1. Li3Sb17S27 (space group P1, No. 1): r2SCAN+rVV10 density 4.29 g/cm³, energy above competing phases 19 meV/atom, cohesive energy 3.30 eV/atom
2. Zn2Al2S5 (space group P2_1, No. 4): HSE06 magnetic moment 0.00 μB per atom
3. InSb3Se6 (space group P2_1/m, No. 11): r2SCAN+rVV10 volume 27.8 Å³ per atom
4. Fe3CoAl4 (space group P4/mmm): PBEsol bulk modulus 192 GPa
5. Tb4PdZn3 (space group P4/mmm, No. 123): r2SCAN formation energy -0.53 eV per atom
6. Y7Mn8TiTe8O48 (space group P-1, No. 2): r2SCAN+U formation energy -2.23 eV per atom
7. Zr12Sn3MoO32 (space group I-43m, No. 217): r2SCAN (remark: the magnetic order is undecided) magnetic moment 0.04 μB per atom
8. Ag2SiTe3 (space group Cc, No. 9): r2SCAN+rVV10 calculated least direct gap 1.51 eV
9. LuAg16Al8B7S32 (space group I-4): B3LYP formation energy -0.72 eV per atom
10. tetragonal Ba2CoSi2O7: r2SCAN density 4.55 g/cm³, energy above competing phases 6 meV/atom, cohesive energy 6.06 eV/atom
11. CaCd7O8 (space group Fmm2, No. 42): HSE06 formation energy -1.27 eV per atom
12. Co4Ir3 (space group Immm), dilute Ge solute: r2SCAN heat of solution of Ge -0.35 eV, heat of solution of Ge at saturation 0.32 eV, change of volume by one atom of Ge 0.3 Å³